Simulation summary

formula; symmetry; functional; density of states within about 0.4 eV of the Fermi level [states/eV per atom]
AlMo4GeC2; P-6m2, no. 187; DFT (PBEsol); 0.590